tetragonal Mg<sub>5</sub>PdAl (P4/mmm) | hybrid DFT (HSE06) | atomic volume 20.6 Å³ per atom